Computed values

When potassium hexachlorocadmate (R-3c) is calculated with r2SCAN+rVV10, the G-modulus is 12.0 GPa, the modulus of elasticity in tension is 30.3 GPa, the Poisson ratio is 0.27, the D<sub>calc</sub> is 2.61 g cm⁻³, the bulk modulus −V(∂P/∂V) is 21.5 GPa and the universal anisotropy is 0.16. Measurements on it find a density of 2.655 g/cm³ (single crystal, 293 K, flotation).